| formula | space group | method | remark | result |
|---|---|---|---|---|
| MgCu2-type TmAl2 | - | DFT-PBEsol | doubtful: the run may have ended in a false, metastable or unconverged electronic or spin state | D(E) averaged from about 0.2 eV below to about 0.2 eV above EF 4.021 states/eV per atom; electron spin polarization in an energy window around EF -88.43 % |
| TiRuO3 | R3c | DFT-r2SCAN | - | volume per atom 10.3 Å^3/atom |